First-principles data

Formula & Space group & Case & Functional & Theoretical band gap [eV] \\
\hline
HfMoO$_{5}$ (hafnium molybdenum oxide) & Pm, No. 6 & - & HSE06 hybrid DFT & 1.68 \\
Zr$_{2}$TiC (zirconium titanium carbide) & P6$_{3}$/mmc, No. 194 & (0001) plane strained biaxially by +1.6% & DFT (PBEsol) & 0.00 \\
Ge3N4 & P31c & +2% biaxial strain in the (0001) plane, other dimensions held & HSE06@PBE & 3.14 \\
Sr$_{3}$AlN$_{3}$ (strontium aluminum nitride) & P6$_{3}$/m, No. 176 & - & DFT (PBEsol) & 0.51 \\